Simulation summary

[r2SCAN+rVV10] wurtzite ZnO(10-10) face after fluorination to 11.9 F atoms per nm², surface Zn atom (bonded to 2 F and 2 O, and to Br of the adsorbate; 2.6 Å below the adsorbate-free surface's top heavy atom) beside reacted HBr (split into Br (on Zn) and H (on O)), surface coverage 0.75 nm⁻² (remark: the surface is metastable, as it has a lower form; other products may be lower): length of the shortest zinc–fluorine bond = 1.96 angstrom, max. Zn-F bond distance = 1.99 angstrom, length of the shortest zinc–oxygen bond = 1.97 angstrom, max. Zn-O bond distance = 2.02 angstrom, Zn–Br bond length to the adsorbate = 2.67 angstrom